DFT results

When hexagonal yttrium monoxide in P6_3/mmc is calculated with r²SCAN, the bulk resistivity at room temperature is 34.8 μΩ cm.

We ran PBEsol on orthorhombic titanium molybdenum boride TiMo3B4 in Pmm2 and found that its bulk resistivity at room temperature is 17.0 μΩ cm.